Computed values

We ran GAM on the ordered Mg0.25Zn0.75Te (11-20) surface (space group P3m1) (film thickness 10.8 Å) (remark: doubtful: it includes the strain energy of another functional's geometry) and found that its surface energy σ is 0.2 J m-2. When GaTaO4 (gallium tantalate) (space group C2/m) is calculated with HSE12s, the calculated E_g^dir is 5.814 eV. When the Au2InSn (100) surface (space group Pmmn) (film thickness 8.5 Å) is calculated with HSEsol, the calculated bandgap is 0.0 eV. When a neutral O-site vacancy (7-fold site) in Cs4FeO3 (space group P-1) (32-atom supercell) is calculated with r2SCAN, the mean outward relaxation of the nearest neighbours around the defect is 0.495 Å and the maximum change in position of a host atom is 0.496 Å. We ran PBEsol on WRu3 (space group I4/mmm) and found that its C33 is 498.1 GPa, its C44 is 239.5 GPa, its polycrystalline Poisson's ratio ν (Hill average) is 0.272, its v_L (polycrystal) is 6.332 km/s, its aggregate shear-wave velocity V_S is 3.544 km/s and its θ_D from the mean sound velocity is 488.2 K. We ran r2SCAN on As at the Sb position (site 1 of 2) in In6AlP5Sb2 (space group P1) (1 in every 4 substituted) and found that its substitution energy E_sub is -0.5 eV. We ran r2SCAN on La2AgIr3Ge4 (space group C222) and found that its a is 6.172 Å, its cell length b is 6.190 Å and its c is 10.10 Å. We ran HSE06 on the ordered Hg0.5Zn0.5O (11-20) surface (space group R-3m) (film thickness 4.8 Å) and found that its ionization potential (IP) is 6.4 eV. When the (11-20) surface of InGa3N2As2 (space group R3m) (7.2 Å film) is calculated with HSE12s+SOC, the electron affinity is 4.2 eV. We ran rVV10 on YBiO2I2 (space group P4mm) and found that its C13 is 17.03 GPa, its C33 is 34.59 GPa, its C44 is 12.73 GPa and its polycrystalline Poisson's ratio ν (Hill average) is 0.255. When a neutral Ti-site vacancy (site 1 of 2) in ZrTi2VS8 (space group P-1) (36-atom supercell) is calculated with HISS, the net spin magnetisation per cell is 0.753 μB and the max. atomic spin moment m_s is 1.612 μB. When a neutral Te self-interstitial in Na6OTe2 (space group P-3m1) (27-atom supercell) is calculated with DD-r2SCANH, the calculated largest E_g near the Fermi energy is 3.013 eV and the calculated energy gap between occupied and unoccupied states is 3.013 eV. We ran PBEsol on a neutral P-site vacancy in ScAgP2O7 (space group C2) (33-atom supercell) and found that its mean outward relaxation of the nearest neighbours around the defect is -0.123 Å and its maximum change in position of a host atom is 1.317 Å. When the NbCu2Zn3 (110) surface (space group P4/mmm) (film thickness 8.0 Å) is calculated with MACE-MPA-0 (machine-learned potential), the surface energy σ is 1.4 J m-2. We ran MS0 on Ba substituting for Sr in SrLa2SnO6 (space group R-3) (1 in 4) (remark: doubtful: it includes the strain energy of another functional's geometry) and found that its substitution energy E_sub is 0.8 eV. We ran r2SCAN on Al at the W position in tetragonal tungsten trioxide (space group P4/ncc) (1 in every 8 substituted) (remark: doubtful) and found that its substitution energy E_sub is 4.9 eV. When Te at the Cl position (site 1 of 3) in WCl4 (tungsten tetrachloride) (space group C2/m) (1 in every 24 substituted) is calculated with r2SCAN+rVV10, the substitution energy E_sub is 1.3 eV. We ran LDA on the CaZrNi2Sb2 (11-20) surface (space group R3m) (film thickness 6.5 Å) and found that its electron affinity is 4.0 eV. When Chevrel phase CaMo6Se8 is calculated with N12, the DOS near E_F (about ±0.4 eV) is 0.446 states/eV per atom. When a neutral Ag-on-Ru antisite in RuAgSn4 (space group Fmmm) (24-atom cell) is calculated with revTPSS, the DOS near E_F (about ±0.4 eV) is 0.355 states/eV per atom. When ordered Hf0.5Zr1.5NbVN4 (space group P1) is calculated with HSE06, the V/N is 11 Å^3/atom. When O substituting for F (5-fold site) in K2ZrF6 (space group C2/c) (1 in 24) is calculated with revM06, the calculated largest E_g near the Fermi energy is 6.296 eV, the calculated energy gap between occupied and unoccupied states is 6.296 eV, the net spin magnetisation per cell is 1 μB and the max. atomic spin moment m_s is 0.761 μB. We ran PET-OMat-S (machine-learned potential) on a neutral Mg-on-In antisite (site 4 of 5) in MgIn12Sn3 (space group P4/mmm) (32-atom cell, from the pure elements) (remark: doubtful: it relaxed to a cell whose proportions differ from the given one's by over 8%) and found that its formation enthalpy is -0.2 eV. When a (110) film of FeCoZn (about 10 Å thick, with Rh for the outermost Co) is calculated with PBEsol, the E_vac − E_F is 5.0 eV.